With HSEsol, we obtain for a 2D slab of Bi2SbAsSe3Te3 (remark: doubtful: it includes the strain energy of another functional's geometry) a ΔE_mix vs. isostructural 2D Bi2Sb2Se3Te3 and 2D Bi2As2Se3Te3 of -0.515 meV per atom.
With PBE+D3(BJ), we obtain for the (001) facet of orthorhombic Au-Ag compound Au4Ag [Immm] (film thickness 7.4 Å) (remark: doubtful: it includes the strain energy of another functional's geometry) a surface formation energy of 1.5 J m-2.
With DFT-PBE, we obtain for Sb substituting for Ti in geikielite (MgTiO3) [R-3] (1 in 8) a total magnetization of the cell of 1 μB and a highest spin moment of any atom of 0.107 μB.
With PET-OMAD-S (machine-learned potential), we obtain for a Bi dopant on a Hf site (Bi_Hf) (6-fold site) in rhombohedral hafnium zirconium nitride (Hf2Zr2N3) [R3m] (1 in every 8 substituted) a substitution energy E_sub of 6.5 eV.